Computed values

crystal  space group  system  measured  functional  remark  result
Li2FeS2O8  P21/c  -  -  PBE+U  -  net moment 0.00 μB per atom
B2AsSb  P-4m2  -  -  GGA-PBE  -  bulk modulus 112 GPa
MoNbHf₂N₄  P3m1  -  -  r2SCAN meta-GGA  doubtful: it includes the strain energy of another functional's geometry  energy of formation -1.14 eV per atom
Ta4WTiC6  C2/m  -1.2% biaxial strain in the (100) plane  -  vdW-DF-cx  -  volume 10.6 Å³ per atom
quartz-type GaAsO₄  -  (11-20) biaxial strain, ε = -1.5%  -  MACE-MPA-0 (machine-learned potential)  -  energy relative to the unstrained cell 1.476 meV/atom; mean in-plane stress, positive in tension -1.043 GPa
Mn₂RbCsO₃  Pnma  -  -  r2SCAN meta-GGA  -  calculated gap between filled and empty bands at the mesh's k-points, which can be wider than the band gap (0 if under 0.1 eV) 0.48 eV
Rb4Cr2O5  Cm  -  -  r2SCAN meta-GGA  -  largest spin moment on one atom 2.550 μB
L10 CuNi  -  (100) biaxial strain, ε = +3%  -  GGA-PBE  -  lowest optical phonon at the zone centre (negative if imaginary) 168.5 cm⁻¹
Li₃AlAs₂Mo₂O₁₄  P-1  uniaxial [001] strain of -1.2%  -  PBE0@PBE  -  calculated band gap 5.46 eV
HgKCl₃  Pm-3m  at a pressure of 2 GPa  -  RPBE  -  calculated band gap 0.00 eV
rock-salt ZrC  Fm-3m  -  density 6.7 g/cm³ (fcc), a = 4.689 Å (NaCl type)  GGA-PBE  -  density 6.561 g/cm³; lattice constant a 4.710 Å; mean distance from the Zr site to its 6 nearest neighbours 2.355 Å
PdN6H12O4  C2/m  +3.6% biaxial strain in the (001) plane  -  rev-vdW-DF2  -  volume 9.2 Å³ per atom